DFT results

At the r2SCAN+rVV10 level, the reaction EtSH → SEt* + H* (by S-H scission, opening one of the surface's Si-O bonds; EtSH = ethanethiol) on methylated amorphous SiO2 (a model of SiOCH), with 2.8 Si-CH3 and 1.4 OH per nm² (1.45 nm² cell) (remark: one patch of a glass that a learned potential made; the slab may have a lower form) shows a H-O distance at the transition state (a bond that the reaction forms) of 1.29 Å, a S-Si distance at the transition state (a bond that the reaction forms) of 2.30 Å, a S-H distance at the transition state (a bond that the reaction breaks) of 1.57 Å, a O-Si distance at the transition state (a bond that the reaction breaks) of 1.84 Å and a lower bound on the transition state's imaginary frequency of 1140 cm-1.